Simulation summary

AlMe2Cl adsorbed on Si(111), with one OH on each top Si atom, coverage 0.87 per nm², intact
functional: r2SCAN+rVV10
remark: an idealized termination
vacuum energy level shift on adsorption: 0.66 eV